formula	space group	system	theory	result	lab value
NbSeTe	-	sheet	LDA	E_vac − E_F 4.94 eV	-
PtSTe	P6̄m2, No. 187	same cell size and shape as WSTe	PBE+D3(BJ)	electronic DOS in a window of about ±0.2 eV centered on the Fermi energy 0.633 states/eV per atom	-
rhombohedral antimony(III) selenide	-	-	r2SCAN+rVV10	lowest optical-branch frequency at the BZ center (negative for an imaginary mode) 50.78 cm-1	-
BiCl₂CuTe	Cmcm, No. 63	-	optB88-vdW	lowest optical-branch frequency at the BZ center (negative for an imaginary mode) -42.26 cm-1	-
Cd₄HgMg₃Se₈	Pm, No. 6	+1% equibiaxial strain in (010)	LDA	maximum first-shell bond length around selenium 2.630 Å; ε_⊥ (normal to the (010) plane) -1.099 %	-
dizirconium silicide	I4/mcm, No. 140	+3% equibiaxial strain in (001)	LDA	electronic DOS in a window of about ±0.2 eV centered on the Fermi energy 0.475 states/eV per atom	-
BiSbSeTe₂	-	two-dimensional structure, uniaxial ε = +3% along the shortest lattice translation	PBEsol	a-axis lattice constant 4.335 Å; b-axis lattice constant 7.253 Å; nearest-neighbor distance averaged over all atoms 2.978 Å; thickness t measured between outermost atomic centres 7.046 Å; min. Bi–1NN distance 3.027 Å; maximum first-shell bond length around bismuth 3.054 Å	-
silicon	Ia3̄, No. 206	-	PBE	a-axis lattice constant 6.666 Å; crystallographic density D_x 2.519 g/cm3; nearest-neighbor distance averaged over all atoms 2.342 Å	a = 6.64 Å (BC8, phase formed at high pressure), density 2.559 g/cm³ (Si-III (gamma), cubic, metastable, after pressure release)
Ti3AlN	Pm-3m	-	PBEsol	calculated band gap 0.00 eV	-
Pb3Ge2Sn	P3m1	-	PET-OMAD-S (machine-learned potential)	E_form 0.24 eV atom⁻¹	-
molybdenum phosphide	P6₃/mmc, No. 194	optimized from the NiAs prototype	TPSS	electronic DOS in a window of about ±0.4 eV centered on the Fermi energy 0.403 states/eV per atom	-
NbSi₄Ti	F222, No. 22	-	optB88-vdW	calculated band gap 0.00 eV	-